Simulation summary

At the HSE06 ΔSCF on r2SCAN geometries level, a Ga atom (neighbours O at 1.81, 1.83 and 1.90 Å; H at 1.59 Å; nearest metal Ga at 3.07 Å; 1.59 Å from the defect) at interstitial H (charge -1; as H on metal; nearest metals Ga at 1.6 Å, In at 2.2 Å, Ga at 3.0 Å, Zn at 3.0 Å and Ga at 3.3 Å) in amorphous In-Ga-Zn-O (In:Ga:Zn = 2:3:1) (remark: not checked against measurements; a learned potential made the glass; usually not the lowest form at this charge; includes a lasting rearrangement of the glass; without the cell's charged background, about 0.2 eV higher per unit of positive charge) shows a core-level Ga 2p binding-energy shift (relative to its element's mean in the defect-free film) of -0.33 eV.
At the transition-state theory on optB88-vdW//r2SCAN+rVV10 level, bis(ethylcyclopentadienyl)ruthenium adsorbed on a full inhibitor layer of (dimethylamino)dimethyl(3,3,3-trifluoropropyl)silane (bound by SiMe2(C2H4CF3)(NMe2) + H* → SiC5H10F3* + C2H7N; 0.7 per nm²) on methyl-functionalized amorphous SiO₂ (model of SiOCH) with 2.8 Si-CH₃/nm² and 1.4 OH/nm² (1.45 nm² cell, gas at 10 Pa) (remark: not checked against measurements; one patch of a glass that a learned potential made; the slab may have a lower form; with estimated vibrations) shows a log10 of the equilibrium fractional coverage by the intact molecule, ignoring reactions (250 °C) of -5.5.
At the r2SCAN level, an extra La atom in amorphous hydrogenated SiC (SiC:H) containing 42% H (charge +2, mean over cells' lowest sites) (remark: this method missed its lab check; the glass is a bond-switching model; charge or spin leaves the guest in some cells) shows a distance from La to its nearest atom of 2.25 Å.
According to HSE06 (partly with r2SCAN force constants) + T-matrix and Boltzmann transport, As on B's site in BN [F-43m] (charge +2, no free-carrier scattering, 1e20 defects/cm³) (remark: the same calculation in r2SCAN missed its lab check on dopants that give free carriers; the defect's scattering is probably a little low; from a small supercell, whose images affect the defect strongly) has a mean phonon-defect scattering rate from the force-constant change alone (3 THz) of 0.028 ns⁻¹, a mean phonon-defect scattering rate from the force-constant change alone (4 THz) of 0.095 ns⁻¹, a mean phonon-defect scattering rate from the force-constant change alone (6 THz) of 0.56 ns⁻¹, a mean phonon-defect scattering rate from the force-constant change alone (8 THz) of 2.0 ns⁻¹, a mean phonon-defect scattering rate from the force-constant change alone (12 THz) of 14 ns⁻¹ and a mean phonon-defect scattering rate from the force-constant change alone (16 THz) of 59 ns⁻¹.
According to HSE06 on r2SCAN geometries, an O atom (bonded to 4 In; 2.61 Å from the defect) at interstitial H (charge -1; as H on metal; nearest metals Zn at 1.6 Å, In at 2.0 Å, In at 2.4 Å, Zn at 2.8 Å and Ga at 3.7 Å) in amorphous In-Ga-Zn-O (In:Ga:Zn = 2:1:1) (remark: such values missed their lab check; a learned potential made the glass; usually not the lowest form at this charge; includes a lasting rearrangement of the glass) has a quadrupole coupling C_Q of ¹⁷O of -2.15 MHz.
At the harmonic transition-state theory on rev-vdW-DF2 level, *HCOOH → *CHOH + *O on CO*-precovered Rh(111), 6.0 CO* nm⁻² (1.01 nm² cell) (remark: this method missed its lab check on clean surfaces' barriers) shows a log10 of the forward rate constant in s⁻¹ (200 °C) of -2.0, a log10 of the forward rate constant in s⁻¹ (300 °C) of 0.4, a log10 of the forward rate constant in s⁻¹ (400 °C) of 2.0, a log10 of the backward rate constant in s⁻¹ (300 °C, per site at unit coverages) of 6.5 and a log10 of the reaction probability per collision from the gas (300 °C, if the layer doesn't block it) of -7.7.
According to PBEsol, Ge on Si's site in 4H-SiC [P63mc] (4H polytype, hexagonal (h) Si site, neutral) has a distance from Ge to C (the 3 nearest C) of 1.96 Å, a stretching force constant between Ge and C (the 3 nearest C) of 10.8 eV/Å², a distance from Ge to C (the 4th nearest C) of 1.97 Å and a stretching force constant between Ge and C (the 4th nearest C) of 10.1 eV/Å².
According to r2SCAN-D4//ωB97X-D3(BJ), the gas-phase formation of Pt(SiHCl₂)Cl(CO)₂ and HCl from PtCl₂(CO)₂ and SiH₂Cl₂ by silylation (remark: not checked against measurements) has a reaction enthalpy at 298 K of -19.1 kJ/mol.
At the TASK on r2SCAN+rVV10 geometries level, a shorted FeCAP made of (001)-oriented Pca21 Hf₀.₅Zr₀.₅O₂ and Mo(110) electrodes (8 cation planes thick, ordered alloy, bcc Mo strained to fit the film, abrupt single-domain model, polarization counted from cubic fluorite, with 1/2 H added for each outermost cation at its top interface, polarized away from the top interface) (remark: not checked against measurements) shows an out-of-plane electric field in the film (negative if it opposes the polarization) of -0.8 MV/cm.
At the r2SCAN level, W (tungsten) [Im3̄m, #229] (in tension along [110], other stresses relaxed) (remark: this method missed its lab check; in r2SCAN an instability sets in before the peak) shows an ideal tensile strength (first peak of the true stress) of 54.3 GPa and a ratio of the ideal strength to the Young's modulus of 0.130.
At the optB88-vdW//rev-vdW-DF2 level, CH₂CHCHCHCHCHCC* → CHCHCHCHCHCHCC* + H* on Cu(111) (remark: the same calculation in rev-vdW-DF2 missed its lab check) shows an activation barrier from the adsorbed reactant of 1.57 eV.
According to HSE06 on r2SCAN geometries, an O atom (bonded to 1 In and 3 Zn; 2.97 Å from the defect) at an O vacancy (charge +2; the missing O was bonded to 1 In, 1 Ga and 1 Zn; nearest metals Ga at 2.1 Å, Zn at 2.1 Å, In at 2.5 Å, Ga at 3.0 Å and Zn at 3.4 Å) in InGaZnO₄ in the amorphous phase (remark: such values missed their lab check; a learned potential made the glass) has a quadrupole coupling C_Q of ¹⁷O of 2.22 MHz.